First-principles data

We ran r2SCAN meta-GGA on SrGeO3 [C2/c] and found that its nearest-neighbour bond length d(Ge–O) is 1.70 angstrom and its nearest-neighbour bond length d(Sr–O) is 2.39 angstrom.
When Ca2OTe [P4/nmm] (temp. 300 K) is calculated with r2SCAN meta-GGA, the a-axis lattice thermal conductivity is 5.6 W/mK, the b-direction phonon thermal conductivity k_ph is 5.6 W/mK and the c-axis lattice thermal conductivity is 4.2 W/mK.
When In2Cr3O8 [C2/m] is calculated with r²SCAN+U (remark: has imaginary modes; without LO-TO splitting), the highest optical phonon frequency at Γ is 680 cm⁻¹.
We ran r²SCAN + SOC on electron transport in ZrSeS [P3m1] (remark: The undoped crystal's own electrons and holes change the coefficient by 10 μV/K or more up to 10¹⁹ per cm³ at 900 K, and the second set's often at heavier doping and lower temperature too. Those values hang on the gap, and on giving electrons and holes the same relaxation time. r2SCAN usually makes a gap too narrow. HSE06 gives these bands a gap of 1.19 eV) and found that its largest ratio of power factor to scattering time at room temperature is 23 ×10¹⁰ W/(m K² s), its largest ratio of power factor to scattering time at 600 K is 67 ×10¹⁰ W/(m K² s) and its largest ratio of power factor to scattering time at 900 K is 110 ×10¹⁰ W/(m K² s).